Computed values

With r2SCAN meta-GGA, we obtain for Sr3Ag2Ge4 (C2/m) a ⟨V_Bader⟩(Sr) of 20.2 Å3, a ⟨V_Bader⟩(Ag) of 27.0 Å3 and a ⟨V_Bader⟩(Ge) of 28.9 Å3.

With r2SCAN meta-GGA, we obtain for Sr2Ni2In (C2/c) a g(EF) of 0.52 per eV per atom.